Computed values

DFT-LDA predicts that AsGaN₂ (P3m1, No. 156) (keeping the InGaN₂ lattice) has a density of states within about 0.2 eV of the Fermi level of 0.155 states/eV per atom and a mean Fermi velocity of 5.373 10⁵ m/s. DFT (PBEsol) gives the lithium nickel oxide LiNiO₂ (P4/mmm, No. 123) (under biaxial strain of -0.75% in the (110) plane) a density of states within about 0.2 eV of the Fermi level of 0.685 states/eV per atom, a mean Fermi velocity of 3.549 10⁵ m/s, a largest spin moment on one atom of 0.000 μB, an energy relative to the unstrained cell of 1.295 meV/atom and a mean in-plane stress, positive in tension of -3.223 GPa.